TaWSe2Te2 (space group P3m1, no. 156), under biaxial strain of -0.5% in the (0001) plane; r2SCAN+rVV10; lowest q = 0 optical phonon frequency ν_opt (minus sign if imaginary) 19.35 cm-1
Cu2CdSnTe4 (space group I-42m, no. 121), +2.25% axial strain along [100] at fixed cross-section; PET-MAD-S 1.6 (machine-learned potential); lowest q = 0 optical phonon frequency ν_opt (minus sign if imaginary) 46.49 cm-1